Simulation summary

Crystal  Space group  System  Method  Remark  Result
amorphous WO3 slab with a surface OH density of 4.1 per nm², modeling the native oxide on tungsten  -  reaction C2H3O2* + H2O → AcOH + OH* at a full inhibitor layer of acetic acid (bound by AcOH + OH* → C2H3O2* + H2O; 3.4 per nm²), 1.46 nm² supercell, gas pressure 10 Pa  transition-state theory on HSE06-D3(BJ)//r2SCAN+rVV10  r2SCAN+rVV10 missed its lab check on layers' densities and losses; a higher saddle may lie on the way; one patch of a glass that a learned potential made; other bonds change too  Arrhenius E_a of the reaction from the adsorbed state at 250 °C 1.81 eV; lg(k/s⁻¹) for the reaction starting from the adsorbed state, 250 °C -4.8; decadic logarithm of the reverse reaction rate constant, k in s⁻¹, at 250 °C -7.3
wurtzite ZnO  P63mc  Cu on Zn's site next to a vacancy of O, in its lowest form at each charge  DD-r2SCAN  not checked against measurements  relaxation volume of the defect with charge +1, electron chemical potential at the VBM 10.4 Å^3; relaxation volume at charge +1, Fermi level at the bottom of the conduction band 12.9 Å^3; dΔE_f/dε for (001) in-plane biaxial strain (positive in tension), q = +1, ε_F = 0 at the VBM -141 meV/%; strain derivative of the defect formation energy for uniaxial stress along [100] (tensile strain positive), charge state +1, E_F at the VBM, minimum over defect orientations -51 meV/%; maximum strain derivative of the defect formation energy over orientations, uniaxial tension along [100], charge state +1, Fermi level at the VBM -32 meV/%
reaction AlH2(Cp)* → AlH(Cp)* + H* on Al-terminated θ-CuAl2(001)  -  -  r2SCAN+rVV10//rev-vdW-DF2  this method puts whole depositions too far uphill  energy change of the surface reaction, each species adsorbed on its own 0.34 eV
aluminum–titanium co-doped tetragonal HfO2 (P42/nmc), on 6.25% and 3.12% of cation sites respectively, with 1.56% of O sites vacant as compensation  -  stress-free, Hf29Al2TiO63 SQS supercell, one configuration  LDA  not checked against measurements; the tetragonal cell is distorted, and is tetragonal only on average  ε_∞ (mean) 5.08
an adlayer of atomic F on Ni(111)  -  0.85 nm² cell  rev-vdW-DF2  -  work function Φ at 9.4 nm⁻² 7.02 eV; mean net charge per adsorbate from Bader analysis, coverage 9.4 per nm² -0.61 e; work function Φ at 11.8 nm⁻² 7.37 eV; mean net charge per adsorbate from Bader analysis, coverage 11.8 per nm² -0.60 e; work function Φ at 14.2 nm⁻² 8.18 eV; mean net charge per adsorbate from Bader analysis, coverage 14.2 per nm² -0.56 e
gaseous RuH(NH2)(tmm)(CO)2  -  tmm: trimethylenemethane  ωB97X-D3(BJ)  a species has a lower, rearranged form  net dipole moment 1.53 D
stack of 5 WS2 monolayers arranged as AbA BcB AbA CaC AbA  -  stacking sequence read from the bottom up, capital letters denote anions  rev-vdW-DF2  not checked against measurements  lattice constant (fixed at the monolayer value) 3.170 Å; interlayer binding energy per van der Waals gap 22.54 meV/Å^2; out-of-plane potential difference (top minus bottom, in vacuum) 0.1 mV; perpendicular 2D polarization P_⊥ (positive from bottom to top) 0.001 pC/m
polar orthorhombic (Pca21) ZrO2 with N on 1.56% of the anion sites and F on 1.56% of the anion sites  -  fully relaxed Zr32O62NF supercell  HSE06  -  tr(ε^S)/3 (static, relative) 24.5; static k value along the long a-axis at fixed strain 20.9; ε_b at fixed strain (static) 26.1; κ along the polar axis c (static, fixed strain) 26.4
the gas-phase dissociative electron attachment e⁻ + RhCl(PF3)2 → RhCl(PF3) + PF3⁻  -  -  r2SCAN-D4//ωB97X-D3(BJ)  not checked against measurements; a ground state's spin is unsure  thermodynamic threshold energy at 0 K 2.42 eV
Si(001)-(2×1):H surface, apart from the reacting sites  -  reaction Si2H6(g) → SiH3* + SiH3* (dissociative adsorption) at neighbouring atoms of two dimers in one row (bare Ge and bare Ge), lateral cell area of 2.36 nm²  RPBE//r2SCAN+rVV10  not checked against measurements  adsorption energy before reaction, E(adsorbed) − E(separated) 0.33 eV; reaction energy ΔE, separated reactants → product -1.64 eV
Pd/Si-terminated Fe2P-type Pd2Si(0001) with one adsorbed C atom per cell  -  cut with its top layer 1.75 Å above the next (Pd/Si) layer, termination variant 1, 145 Å² surface cell  r²SCAN  -  average Pd–C bond length between deposited atoms and the substrate 2.37 Å; average Si–C bond length between deposited atoms and the substrate 1.88 Å
structurally rearranged OH-functionalized amorphous Al2O3 surface following OH-to-Br ligand exchange at 3.6 nm⁻²  -  A = 1.11 nm² per surface cell  r2SCAN+rVV10  a rebuilt layer, which a real surface needn't reach; from a provisional projection; one patch of a glass that a learned potential made  average Al-O back-bond ICOHP before surface modification (bonds that stay intact, surface Al that receives 1 added Br) -5.59 eV; avg. ICOHP (Al–O back bonds, intact), after modification, surface Al bound to 1 added Br -5.03 eV
free pair of neutral indium and lutetium atoms  -  ΔE = E_pair − ΣE_atom, lowest electronic state identified  scalar-relativistic Hartree-Fock  not checked against measurements  interaction potential at an internuclear distance of 1.5 Å 36.12 eV; interaction potential at an internuclear distance of 1.6 Å 25.34 eV; interaction potential at an internuclear distance of 1.8 Å 12.59 eV; interaction potential at an internuclear distance of 2 Å 6.066 eV; interaction potential at an internuclear distance of 2.2 Å 2.574 eV; interaction potential at an internuclear distance of 2.4 Å 0.642 eV
gas-phase reaction ZrBr4 → ZrBr3 + Br  -  -  a collision-limit estimate on PBE0-D3(BJ) with Lindemann falloff  not checked against measurements  decadic logarithm of the maximum rate coefficient in s⁻¹ at 300 °C in 100 Pa of N2 -20.0
cyclo[C(CH2CH3)(SiI2)CHCHCHCH]* dissociation to (EtCp)* and SiI2* over Ru/Si-terminated RuSi(110) in the CsCl structure  -  -  r2SCAN+rVV10//rev-vdW-DF2  the same calculation in rev-vdW-DF2 missed its lab check  E_a from the adsorbed reactant 1.28 eV
SiO2 on 4H-SiC(0001) and (000-1) (model 4)  -  C atom (bonded to 1 H at 1.09 Å and 3 C at 1.63 to 1.65 Å; 1.5 Å from the defect's centre; 0.9 Å into the 4H-SiC from the interface at the Si face (0001) of 4H-SiC) at a regular C-C bond with added H (charge +1; 0.2 Å into the 4H-SiC from the interface at the Si face (0001) of 4H-SiC) in a stack  HSE06 ΔSCF  atoms' shifts narrowly missed their lab check; one small model of the interface; the passivant doesn't stay bonded at the defect  C 1s core-level shift (CLS) referenced to the average binding energy inside the 4H-SiC with the defect absent 3.30 eV
indium zinc oxide (amorphous, 1 In per 2 Zn)  -  O atom (bonded to 2 In and 2 Zn; 2.95 Å from the defect) at interstitial H (charge -1; as a hydroxyl; nearest metals Zn at 2.4 Å, In at 2.4 Å, In at 2.8 Å, Zn at 3.0 Å and In at 3.0 Å)  r²SCAN  not checked against measurements; a learned potential made the glass; it may ionize in a larger cell; metals trap two of the electrons, and in HSE06 such forms are almost never as stable as charge +1; without the cell's charged background, about 0.2 eV higher per unit of positive charge; with the core hole its sign may differ  O 1s binding energy shift in the initial-state approximation, relative to the O mean in the pristine film -0.01 eV; defect-induced initial-state shift in the O 1s binding energy of the same atom -0.15 eV
asymmetric 78.6° tilt grain boundary about [110], (0 0 1)/(-7 7 2) in bcc Mo  -  -  RPBE  not checked against measurements  γ_GB 1.67 J/m2
gaseous BMe2Et  -  name: ethyldimethylborane  binary-encounter-Bethe (BEB) theory on Hartree-Fock orbitals with an ωB97M-V threshold  not checked against measurements  12 eV total electron ionisation (EI) cross-section 0.213 Å²; 15 eV total electron ionisation (EI) cross-section 1.18 Å²; 20 eV total electron ionisation (EI) cross-section 4.32 Å²; 30 eV total electron ionisation (EI) cross-section 8.88 Å²; 50 eV total electron ionisation (EI) cross-section 12.7 Å²; 70 eV total electron ionisation (EI) cross-section 13.4 Å²
GeO2 (amorphous)  -  reaction Ge-O + HF → Ge-F + H-O of one molecule with one Ge-O bond, at one 1.76 Å bond picked as typical, with the attacked Ge bonded to O at 1.74, O at 1.76, O at 1.76 and O at 1.77 Å, and the leaving O to 2 Ge at an angle of 126° to the bond, with the molecule beside it, before it reacts  r2SCAN+rVV10  a learned potential made the glass  Bader effective charge of the Ge being attacked 2.48 e; leaving O Bader charge -1.25 e; Bader charge of the fluorine from the molecule -0.80 e; transferred-H Bader charge 0.76 e
cubic copper  Fm-3m, no. 225  Sb substituting for Cu at the unstable stacking fault for 1/2[1-10] slip on (110)  PBEsol on r2SCAN geometries  not checked against measurements  segregation energy at the site closest to the fault plane (negative = bound) -0.264 eV
α-tellurium(IV) oxide  P41212, no. 92  S on the O site  DD-RSH-CAM  -  d_NN(S–O) at q = +4 1.54 Å; magnitude of the S displacement from its lattice site for defect charge +4 1.03 Å; d_NN(S–Te) at q = 0 2.32 Å; magnitude of the S displacement from its lattice site for defect charge 0 0.45 Å; d_NN(S–Te) at q = -2 2.31 Å; magnitude of the S displacement from its lattice site for defect charge -2 0.38 Å
Al(acac)(CH3)* on Al/Co-terminated CoAl(110)  -  acac: acetylacetonate  optB88-vdW//rev-vdW-DF2  the same calculation in rev-vdW-DF2 missed its lab check; the program warned about an electronic state  ΔE_form (ref. Al(s), CH4(g), H2O(g), H2(g)) 1.81 eV
the gas-phase dissociative ionization e⁻ + SnF2 → SnF + F⁺ + 2 e⁻  -  -  ωB97M-V//ωB97X-D3(BJ)  not checked against measurements  thermodynamic threshold energy at 0 K 22.64 eV
amorphous indium zinc oxide (In:Zn = 1:5 in atomic ratio) with interstitial hydrogen  -  average of all samples  HSE06  a learned potential made the glass; not checked against measurements; the RPA puts such levels lower in energy; some of its traps are shallow in r2SCAN, and may ionise in a larger cell  energy of the conduction band minimum relative to the (+1/-1) transition level, between each charge state's most favourable site -0.78 eV
layer-doped t-HfO2 (P42/nmc, Zr cation fraction 25%, adjacent cation planes parallel to the polar phase's bc plane filled in succession)  -  fully relaxed Hf24Zr8O64 supercell  r2SCAN+rVV10  -  ECN of Zr 6.6; mean bond distance of Zr to its bonded neighbours 2.149 Å; ECN of Hf 6.6; mean bond distance of Hf to its bonded neighbours 2.142 Å; ECN of O 3.3; mean bond distance of O to its bonded neighbours 2.144 Å
amorphous InGaZnO4 (cooled at 3 K/ps)  -  O atom (of a hydroxyl; neighbours Ga at 1.84 Å (which has 4 O), Ga at 1.99 Å (3 O); H at 1.017 Å; 1.02 Å from the defect) at interstitial H (charge -1; as a hydroxyl; nearest metals Ga at 2.4 Å, Ga at 2.4 Å, Zn at 2.5 Å, In at 3.1 Å and In at 3.2 Å)  HSE06 ΔSCF on r2SCAN geometries  a learned potential made the glass; metals trap two of the electrons, and in HSE06 such forms are almost never as stable as charge +1; includes a lasting rearrangement of the glass; without the cell's charged background, about 0.2 eV higher per unit of positive charge  O 1s BE shift vs. mean O BE of the defect-free film 0.96 eV
cubic PtAl  P213, no. 198  antisite Pt on the Al sublattice  PBEsol + defect scattering theory  not checked against measurements; only the initial slope, as a whole at.% may add far less; may not be converged with the cell's size; spin-orbit coupling would change it  residual resistivity per atomic percent in the dilute limit 55.9 μΩ cm per at.%
gaseous FCN⁺  -  doublet, cation of: cyanogen fluoride  ωB97X-D3(BJ)  -  F partial atomic charge (Hirshfeld) 0.25 e; C partial atomic charge (Hirshfeld) 0.55 e; N partial atomic charge (Hirshfeld) 0.20 e; spin population (Hirshfeld) of the fluorine atom 0.10; spin population (Hirshfeld) of the carbon atom 0.27; spin population (Hirshfeld) of the nitrogen atom 0.63
tetragonal Ti2CN  I41/amd, no. 141  diffusion of interstitial Mo, alloy with an ordered atomic arrangement  PBEsol on r2SCAN geometries  not checked against measurements  activation energy for migration within the (001) plane 1.12 eV; 3D migration barrier 1.24 eV; highest saddle-point energy along the Mo diffusion path relative to bulk Mo 10.85 eV
Ti adatom on single-layer 1T-HfS2  -  -  r2SCAN+rVV10  this method missed its lab check on metal adatoms; may depend on the cell and k-mesh  E_b of the adatom relative to the free atom (negative = bound) -4.149 eV
Al2O3/GaAs(001) stack (Ga-terminated substrate)  -  Al atom (bonded to 5 O at 1.81 to 1.96 Å; 6.6 Å into the amorphous Al2O3 from the interface) in a stack  PBEsol ΔSCF on HSE06 geometries  atoms' shifts narrowly missed their lab check; one small model of the interface; the frozen core made Al's shifts 12% off in test molecules  Al 2p binding energy shift relative to the average inside the amorphous Al2O3 0.36 eV; Al 2p BE shift due to initial-state effects, relative to the average BE inside the a-Al2O3 layer 0.35 eV; Al 2p binding-energy shift due to final-state effects (reference: average line inside the amorphous Al2O3 film) 0.01 eV